r2SCAN predicts that rhombohedral Pt4Tm3 (R-3, #148) has a λ × mean-squared phonon energy of 25 meV² and a logarithmic average phonon frequency ω_log in r2SCAN of 7.2 meV. r2SCAN predicts that rhombohedral AlRh4Sc3 (R-3m, #166) has a λ × mean-squared phonon energy of 40 meV² and an ω_log (r2SCAN, with any SOC correction) of 18.8 meV. r2SCAN gives tetragonal LaLiMg2 (P4/nmm, #129) a λ × mean-squared phonon energy of 68 meV² and a logarithmic average phonon frequency ω_log in r2SCAN of 12.0 meV.